Computed values

BEEF-vdW gives In substituting for Si in Hf3Ni4Ge2Si2 (space group C2/m) (1 in 6) a density of states within about 0.4 eV of the Fermi level of 0.419 states/eV per atom.
r²SCAN predicts that neutral $\mathrm{Cu_{i}}$ in monoclinic ordered Mg$_{0.4}$Zn$_{0.6}$S$_{0.8}$Te$_{0.2}$ (space group Cm) (cell size N$_{atoms}$ = 30) (remark: doubtful: the moment doesn't fit the electron count, so bands are partly filled on this k-mesh) has a net spin moment of the cell of 0.875 μB and a largest spin moment on one atom of 0.066 μB.
GGA-PBEsol gives the monoclinic Bi$_2$Te$_2$Se(010) surface (space group P2$_1$/m) (8.7 Å thick film) an ionization energy of 5.32 eV.
HISS predicts that $\mathrm{Al_{Ge}}$ in tetragonal Mg$_2$Rh$_5$B$_2$Ge (space group P4/mbm) (site fraction 1/4) has a density of states within about 0.4 eV of the Fermi level of 0.141 states/eV per atom.